DFT results

r²SCAN gives an O vacancy with added H near the interface of monoclinic HfO2(001) on amorphous SiO2 (0.6 Å into the amorphous SiO2 from interface 1) (remark: one site in one model; the passivant doesn't stay bonded at the defect; a nearby site is lower; a lower state of another sort isn't counted; includes a wider rearrangement of the stack; the same calculation in HSE06 missed its lab check) a Fermi level above the monoclinic HfO2 VBM at which charge states +3 and +1 have equal formation energy of 2.18 eV.